Simulation summary

| compound | symmetry | system | method | result |
|---|---|---|---|---|
| PbGeP2 | No. 122 | on the lattice of CdGeP2 | WC | electronic DOS in a window of about ±0.2 eV centered on the Fermi energy 0.344 states/eV per atom |
| Mo3Ru | No. 223 | - | r2SCAN | V/N 15.2 Å^3/atom |
| TiW2Ru | No. 71 | - | PBEsol | intrinsic resistivity at 300 K 11.1 micro-ohm cm |
| Pt3TeSSe4 | P3m1 | +2% biaxial strain in the (0001) plane | HSEsol | computed VBM–CBM gap 0.00 eV |